{"compound": "reaction CCHCHCHCHC* + O* → CCHCHCCHC* + OH* on the Ru(0001) surface", "method": "harmonic transition-state theory on rev-vdW-DF2", "remark": "this method missed its lab check on barriers", "200 °C forward rate constant per site at unit coverages, log10(k/s⁻¹)": -1.2, "300 °C forward rate constant per site at unit coverages, log10(k/s⁻¹)": 1.4, "400 °C forward rate constant per site at unit coverages, log10(k/s⁻¹)": 3.3, "log10 of the reverse rate constant in s⁻¹ at 300 °C, per site at unit coverages": 4.0}
{"compound": "dissociation of adsorbed N2H4 into adsorbed NH2NH and H on Mo(110) with 1.1 preadsorbed ethylbenzene molecules per nm²", "system": "1.75 nm² cell, PhEt: ethylbenzene", "method": "harmonic transition-state theory on optB88-vdW//rev-vdW-DF2", "remark": "the same calculation in rev-vdW-DF2 missed its lab check on clean surfaces' barriers", "base-10 logarithm of the forward reaction rate constant in s⁻¹ at 200 °C": 8.6, "base-10 logarithm of the forward reaction rate constant in s⁻¹ at 300 °C": 9.4, "base-10 logarithm of the forward reaction rate constant in s⁻¹ at 400 °C": 9.9, "log10 of the reverse rate constant in s⁻¹ at 300 °C, per site at unit coverages": -2.7}